First-principles data

tri-alpha-PbO2-type Ta2ZnO6 was studied in r²SCAN, where its net magnetization equals 0.00 μ_B/atom.

Ca2P in R-3m was studied in r²SCAN (remark: the magnetic order is undecided), where its net magnetization equals 0.24 μ_B/atom.

Within r²SCAN, NpNaSbO6 in No. 149 (remark: the magnetic order is undecided) is found to have a net magnetization of 0.11 μ_B/atom.

Within r2SCAN+rVV10, ZrTeSe2 in No. 11 is found to have a net magnetization of 0.00 μ_B/atom.

Within r2SCAN+rVV10, ZnAlSbTe in Pmn21 is found to have a net magnetization of 0.00 μ_B/atom.

Within r²SCAN, InCd2Ag3 in No. 13 is found to have a net magnetization of 0.00 μ_B/atom.

In2LiAsSe2 in No. 119 was studied in r²SCAN, where its net magnetization equals 0.00 μ_B/atom.

Be2Ti5B8 in No. 65 was studied in r²SCAN, where its net magnetization equals 0.00 μ_B/atom.

Within r2SCAN+U, WVCa2O6 in No. 14 is found to have a net magnetization of 0.00 μ_B/atom.

Bi2O3F in No. 38 was studied in r2SCAN+rVV10, where its net magnetization equals 0.00 μ_B/atom.

antifluorite Ir2P was studied in r²SCAN, where its net magnetization equals 0.00 μ_B/atom.

Within r²SCAN, LiRu2Si in Fm-3m is found to have a net magnetization of 0.00 μ_B/atom.

Within r²SCAN, CaHg2O2 in R-3m is found to have a net magnetization of 0.00 μ_B/atom.

Within HSE06, InMgAsSe in No. 25 is found to have a net magnetization of 0.00 μ_B/atom.

ZnTl2SiTe4 in No. 121 was studied in HSE06, where its net magnetization equals 0.00 μ_B/atom.

Mo4Sc3LuC8 in No. 164 was studied in r²SCAN, where its net magnetization equals 0.00 μ_B/atom.